First-principles data

## thulium titanate (Fd3̄m)
G₀W₀@r2SCAN results
remark: 4f levels left out
calculated Eg^G₀W₀: 4.68 eV

## cinnabar-type mercury selenide, Na_{Hg} defect
r2SCAN+rVV10, against HSE06's band edges results
acceptor ionization energy: 0.34 eV
energy separation between the deepest defect level and the nearest band edge: 0.34 eV
defect emission peak energy: 0.78 eV
classical barrier for nonradiative carrier capture: 0.49 eV